Calculated properties

LDA run on RuCuAl4 (P4/mmm, No. 123), (101) slab, t_film = 13.4 Å finished: work function φ = 4.36 eV